* polar o-Hf$_{0.5}$Zr$_{0.5}$O$_{2}$ co-doped with cation-site Al (3.12%) and anion-site F (1.56%), zero pressure, one Zr$_{16}$Hf$_{15}$AlO$_{63}$F SQS: DFT-HSE06 (remark: not checked against measurements) ⟨ε$_{∞}$⟩ 4.49
* polar orthorhombic (Pca21) ZrO2 with Al on 3.12% of the cation sites and Ta on 3.12% of the cation sites, stress-free, one quasi-random Zr30AlTaO64 cell: DFT (LDA) (remark: not checked against measurements) ⟨ε$_{∞}$⟩ 5.48
* tetragonal (P42/nmc) phase of HfO$_{2}$ doped with Be on 9.38% of cation sites, with 4.69% of the O sites vacant for charge compensation, zero pressure, one Hf$_{29}$Be$_{3}$O$_{61}$ SQS: DFT-PBEsol (remark: not checked against measurements; the tetragonal cell is distorted, and is tetragonal only on average) ⟨ε$_{∞}$⟩ 4.83
* tetragonal (P42/nmc) phase of ZrO$_{2}$ doped with Sr on 6.25% of cation sites, with 3.12% of the O sites vacant for charge compensation, film constrained in plane to the (111) net of the polar phase, biaxially strained by +2%, own lowest-energy orientation, alloy modeled by one Zr$_{30}$Sr$_{2}$O$_{62}$ SQS: DFT-PBEsol (remark: not checked against measurements; the tetragonal cell is distorted, and is tetragonal only on average; the atoms moved further after the cell was relaxed, which leaves some stress) ⟨ε$_{∞}$⟩ 5.33
* polar orthorhombic (Pca21) ZrO$_{2}$ with Gd on 3.12% of the cation sites and Ta on 3.12% of the cation sites, zero pressure, one Zr$_{30}$GdTaO$_{64}$ SQS: DFT-PBEsol (remark: not checked against measurements) ⟨ε$_{∞}$⟩ 5.52
* monoclinic (P21/c) Hf$_{0.5}$Zr$_{0.5}$O$_{2}$ where La and Ce occupy 12.5% and 6.25% of the cation sites and compensating vacancies occupy 3.12% of the O sites, zero pressure, one Hf$_{13}$Zr$_{13}$La$_{4}$Ce$_{2}$O$_{62}$ SQS: DFT-r2SCAN (remark: not checked against measurements) ⟨ε$_{∞}$⟩ 4.75
* monoclinic (P21/c) ZrO$_{2}$ where Gd and Ce occupy 12.5% and 6.25% of the cation sites and compensating vacancies occupy 3.12% of the O sites, zero pressure, one Zr$_{26}$Gd$_{4}$Ce$_{2}$O$_{62}$ SQS: DFT-PBEsol (remark: not checked against measurements) ⟨ε$_{∞}$⟩ 5.24
* tetragonal (P42/nmc) HfO2 with Si on 6.25% of the cation sites, clamped to the polar phase's (111) plane at +2% biaxial strain, in its own lowest orientation, one quasi-random Hf30Si2O64 cell: DFT-PBEsol (remark: not checked against measurements; the tetragonal cell is distorted, and is tetragonal only on average) ⟨ε$_{∞}$⟩ 5.00
* tetragonal HfO$_{2}$ in P42/nmc with Sn at 6.25% of the cation sites and uncompensated O vacancies at 3.12% of the O sites, zero pressure, one Hf$_{30}$Sn$_{2}$O$_{62}$ SQS: DFT-PBEsol (remark: not checked against measurements; the tetragonal cell is distorted, and is tetragonal only on average; the cell is held, and may deform if free) ⟨ε$_{∞}$⟩ 5.34
* Hf$_{0.5}$Zr$_{0.5}$O$_{2}$, tetragonal, S.G. P42/nmc, film constrained in plane to the (101) net of the polar phase, biaxially strained by -3%, own lowest-energy orientation, alloy modeled by one Hf$_{16}$Zr$_{16}$O$_{64}$ SQS: r2SCAN+rVV10 (remark: not checked against measurements) ⟨ε$_{∞}$⟩ 4.92
* monoclinic (P21/c) HfO2 with Yb on 6.25% of the cation sites and compensating vacancies on 1.56% of the O sites, stress-free, one quasi-random Hf30Yb2O63 cell: DFT-PBEsol (remark: not checked against measurements) ⟨ε$_{∞}$⟩ 4.88
* polar Pca2₁ HfO$_{2}$ containing Ni on 3.12% of cation sites together with compensating O-site vacancies on 1.56% of O sites, zero pressure, one Hf$_{31}$NiO$_{63}$ SQS: DFT-HSE06 (remark: not checked against measurements) ⟨ε$_{∞}$⟩ 4.38
* tetragonal HfO$_{2}$:Ce (P42/nmc, Ce at 3.12% of cations), zero pressure, one Hf$_{31}$CeO$_{64}$ SQS: DFT (LDA) (remark: not checked against measurements) ⟨ε$_{∞}$⟩ 5.32
* tetragonal ZrO$_{2}$:Ce (P42/nmc, Ce at 6.25% of cations), film constrained in plane to the (001) net of the polar phase, biaxially strained by 0%, own lowest-energy orientation, alloy modeled by one Zr$_{30}$Ce$_{2}$O$_{64}$ SQS: DFT-r2SCAN (remark: not checked against measurements) ⟨ε$_{∞}$⟩ 5.18
* polar orthorhombic (Pca21) Hf0.5Zr0.5O2 with Al on 6.25% of the cation sites, Si on 3.12% of the cation sites and compensating vacancies on 1.56% of the O sites, stress-free, one quasi-random Zr15Hf14Al2SiO63 cell: DFT-r2SCAN (remark: not checked against measurements; the polar phase is strongly distorted) ⟨ε$_{∞}$⟩ 4.72
* tetragonal (P42/nmc) ZrO2 with Al on 6.25% of the cation sites, Ge on 3.12% of the cation sites and compensating vacancies on 1.56% of the O sites, stress-free, one quasi-random Zr29Al2GeO63 cell: DFT-PBEsol (remark: not checked against measurements; the tetragonal cell is distorted, and is tetragonal only on average) ⟨ε$_{∞}$⟩ 5.37